Computed values

ωB97M-V//r²SCAN+rVV10 gives InMe3 adsorbed on bare GaP(110) (coverage 0.80 per nm², intact) (remark: the same calculation in r2SCAN+rVV10 missed its lab check; partly dissociated, with a bond stretched by over 18%; at best metastable, as a reacted form is lower in r2SCAN+rVV10) an adsorption energy (negative if bound) of -1.55 eV.
TASK on r²SCAN geometries gives CdTe (F-43m) with Br on 1.56% of the Te sites (2.3×10²⁰ cm⁻³) (periodic array of neutral dopants, at the undoped r2SCAN+rVV10 lattice, no spin-orbit coupling) (remark: not checked against measurements) a calculated E_g (undoped host) of 1.981 eV.
r²SCAN on HSE06 geometries gives an osmium atom occupying a titanium lattice site in tetragonal strontium titanate (charge +1, spin 3/2, about C1 symmetry, nucleus: O with 1 Os at 1.93 Å, 1 Ti at 2.06 Å and 2 Sr at 2.73 to 2.75 Å, 1.93 Å from the atom with the most spin) (remark: some of the distortion may be the host's own) a C_Q(¹⁷O) of -3.91 MHz and a Voronoi spin population of the atom of 0.174 electrons.
HSE06 predicts that interstitial O near the monoclinic HfO2(001)/amorphous SiO2 interface (6.3 Å into the monoclinic HfO2 from interface 1, bonded to 3 Hf + 1 O at charge +2, bonded to 3 Hf at charge -2) (remark: one site in one model; the defect moves or rebonds away from this site; its depth differs with its charge; this method missed its lab check) has a 0/-2 transition energy with respect to the valence-band top of monoclinic HfO2 of 2.28 eV, a (0/-2) charge-state transition energy measured downward from the bottom of the monoclinic HfO2 conduction band of 3.40 eV, an ε(0/-2) − E_VBM, a-SiO2 of 2.84 eV and an E_C − E_t (0/-2, a-SiO2) of 4.63 eV.
HSE06-D3(BJ)//r²SCAN+rVV10 predicts that the etch step (*O)SiF3 + HF(g) + NH3(g) → *OH + NH3(g) + SiF4(g) (HF breaking the last Si-O back bond, with NH3 as the proton's relay; once the site has reacted with 2 HF) on amorphous SiO2 with 4.1 F per nm² (at the Si that starts bonded to F at 1.56, F at 1.57, F at 1.57 and O at 1.60 Å, whose 1.60 Å bond breaks, 1.45 nm² cell) (remark: r2SCAN+rVV10 missed its lab check on barriers; a barrierless path may exist; a higher saddle may lie on the way; a proton is already shared or passed in the adsorbed state; one patch of a glass that a learned potential made; one site of one small amorphous model; the saddle covers only a later part of the step; the surface is metastable, as it has a lower form) has a ΔE‡ relative to the adsorbed reactants of 0.74 eV and an overall reaction barrier, taken as the greatest climb from any state to a later one on the energy profile including desorption of 1.39 eV.
ωB97X-D3(BJ) gives gaseous MnCp(CO)(CNMe) (name: carbonyl(cyclopentadienyl)(methyl isocyanide)manganese) (remark: a ground state's spin is unsure) a Hirshfeld atomic charge of Mn of 0.06 e, a Hirshfeld charge of the cyclopentadienyl ligand of -0.08 e, a Hirshfeld charge of the carbonyl ligand of -0.15 e, a net Hirshfeld charge of the methyl isocyanide ligand of 0.16 e, a Hirshfeld N_α − N_β for the Mn atom of 1.92 and a total Hirshfeld spin population of the C5H5 fragment of 0.06.
HSE06 on r²SCAN geometries predicts that AlN (P63mc) with Si on 2.78% of the Al sites (1.3×10²¹ cm⁻³) (periodic array of neutral dopants, at the undoped r2SCAN lattice, site symmetry m, no spin-orbit coupling) (remark: not checked against measurements; another form is close in energy, and other methods may prefer it) has a calculated majority-spin in-gap impurity band centroid above the valence band edge of 4.57 eV, a calculated lower edge of the majority-spin in-gap impurity band relative to the VBM of 4.40 eV, a calculated top of the majority-spin in-gap impurity band relative to the VBM of 4.63 eV, an electron occupancy of the in-gap impurity band in the majority-spin channel of 100 %, a projection of the spin-up (majority) in-gap impurity band onto the Si atom of 20 % and a contribution of the atoms neighboring Si to the majority-spin in-gap impurity band of 30 %.
HSE06 gives a lanthanum atom occupying a zirconium lattice site neighboring a germanium atom occupying a zirconium lattice site in monoclinic zirconia [No. 14] (in its lowest form at each charge) (remark: not checked against measurements) a shift of the defect formation energy on -1.5% hydrostatic volume change, q = -1, Fermi level pinned at the valence band maximum of 169 meV, a shift of the defect formation energy on +1.5% hydrostatic volume change, q = -1, Fermi level pinned at the valence band maximum of -160 meV, a formation energy at -2% (001) biaxial strain relative to the unstrained crystal, charge state -1, Fermi level at the valence band maximum of 125 meV, a formation energy at +2% (001) biaxial strain relative to the unstrained crystal, charge state -1, Fermi level at the valence band maximum of -166 meV, a formation energy relative to the unstrained crystal at -1% strain under [100] uniaxial stress, charge -1, Fermi energy at the valence band edge of 80 meV and a formation energy relative to the unstrained crystal at +1% strain under [100] uniaxial stress, charge -1, Fermi energy at the valence band edge of -83 meV.